According to r²SCAN+rVV10, Ca₈AuAs₅ [I4̄, #82] has a mean Bader basin volume (Ca) of 14.5 Å³, a mean Bader basin volume (Au) of 38.2 Å³ and a mean Bader basin volume (As) of 39.9 Å³.